CoMnNi2 (#25) (-4.5% biaxial strain in the (001) plane) was studied in GGA-PBEsol, where its longest distance from Ni to its first shell of neighbours equals 2.495 Å and its strain normal to the (001) plane equals 4.812 %.

BaCaCr2O6 (#123) (-1% biaxial strain in the (001) plane) was studied in GGA-PBE (remark: not the ground state; doubtful), where its net moment equals 0.40 μB/atom.

CdO4Sn2Zn (#99) was studied in SevenNet-0+D3(BJ) (machine-learned potential), where its lowest optical phonon at the zone centre (negative if imaginary) equals -161.1 cm⁻¹.

S2Se4Sn3 (#12) (C2/m order with 56% unlike pairs) was studied in PBE+D3(BJ), where its volume equals 24.6 Å³/atom.